transition-state theory on rev-vdW-DF2//r2SCAN+rVV10 gives RuO4 adsorbed on a full inhibitor layer of (dimethylamino)dimethyl(octyl)silane (bound by SiMe2(nOct)(NMe2) + H* → SiC10H23* + C2H7N; 2.8 per nm²) on a-SiO2 with an OH site density of 4.1 sites/nm² (1.45 nm² periodic slab, gas held at 10 Pa) (remark: not checked against measurements; one patch of a glass that a learned potential made; the slab has a lower form; with estimated vibrations) a log10 of the equilibrium fractional coverage by the intact molecule at 250 °C, ignoring reactions of -7.6.

transition-state theory on rev-vdW-DF2//r2SCAN+rVV10 predicts that bis(cyclopentadienyl)dimethylhafnium adsorbed on a full inhibitor layer of butanethiol (bound by BuSH → C4H9S* + ½ H2; 5.7 per nm²), less one molecule per cell, on pristine Ru(0001) (1.57 nm² periodic slab, gas held at 10 Pa) (remark: not checked against measurements; with estimated vibrations) has a log10 of the equilibrium fractional coverage by the intact molecule at 250 °C, ignoring reactions of -8.9.

transition-state theory on rev-vdW-DF2//r2SCAN+rVV10 predicts that bis(acetylacetonato)dioxomolybdenum adsorbed on TiN(111) ending in a complete oxygen layer at the would-be nitrogen sites, with every third O atom bonded to H (1.62 nm² periodic slab, gas held at 10 Pa) (remark: not checked against measurements; includes a rearrangement of the surface) has a log10 of the equilibrium fractional coverage by the intact molecule at 250 °C, ignoring reactions of -4.4.

transition-state theory on HSE06-D3(BJ)//r2SCAN+rVV10 gives MoF6 adsorbed on pristine amorphous HfO2 (1.19 nm² periodic slab, gas held at 10 Pa) (remark: not checked against measurements; a lower, reacted state exists; includes a rearrangement of the surface; one patch of a glass that a learned potential made) a log10 of the equilibrium fractional coverage by the intact molecule at 250 °C, ignoring reactions of 0.0.

transition-state theory on optB88-vdW//r2SCAN+rVV10 predicts that tris(dimethylamino)silane adsorbed on a full inhibitor layer of aniline (bound by aniline → C6H6N* + ½ H2; 5.4 per nm²), less one molecule per cell, on pristine Cu(111) (1.48 nm² periodic slab, gas held at 10 Pa) (remark: not checked against measurements; with estimated vibrations) has a log10 of the equilibrium fractional coverage by the intact molecule at 250 °C, ignoring reactions of -8.1.

transition-state theory on rev-vdW-DF2//r2SCAN+rVV10 gives HfCl4 adsorbed on a full inhibitor layer of (3-aminopropyl)triethoxysilane (bound by APTES → SiC7H18NO2* + C2H5O*; 1.3 per nm²), less one molecule per cell, on pristine W(110) (1.48 nm² periodic slab, gas held at 10 Pa) (remark: not checked against measurements; with estimated vibrations) a log10 of the equilibrium fractional coverage by the intact molecule at 250 °C, ignoring reactions of 0.0.

transition-state theory on r2SCAN+rVV10 predicts that Si(NCO)4 adsorbed on a full inhibitor layer of butanethiol (bound by BuSH → C4H9S* + ½ H2; 5.9 per nm²) on pristine Mo(110) (1.54 nm² periodic slab, gas held at 10 Pa) (remark: not checked against measurements; with estimated vibrations) has a log10 of the equilibrium fractional coverage by the intact molecule at 250 °C, ignoring reactions of -9.7.